First-principles data

| compound | symmetry | case | functional | remark | ⁶⁹Ga principal hyperfine coupling constant (smallest in magnitude) [MHz] | ⁶⁹Ga principal hyperfine coupling constant (second largest in magnitude) [MHz] | ⁶⁹Ga A-tensor eigenvalue of largest magnitude [MHz] |
|---|---|---|---|---|---|---|---|
| wurtzite GaN | - | substitutional lithium on the gallium site (LiGa), charge -1, spin 1/2, about C3v symmetry, nucleus: Ga with 4 N at 1.88 to 1.97 Å, 3.87 Å from the atom with the most spin, mean of 6 alike | HSE06 | the isotropic part lacks core polarization | -3.38 | -4.26 | -4.31 |
| β-Ga2O3 | C2/m | N on O's site next to N on O's site, charge +1, spin 1/2, on the O site with 3 Ga at a mean 1.87 Å and the O site with 3 Ga at a mean 1.87 Å, about C2h symmetry, nucleus: Ga with 5 O at 1.90 to 2.08 Å and 1 N at 2.30 Å, 2.3 Å from the atom with the most spin, mean of 2 alike | HSE06 | this charge is never the stable one; the isotropic part lacks core polarization | 55.4 | 56.9 | 89.3 |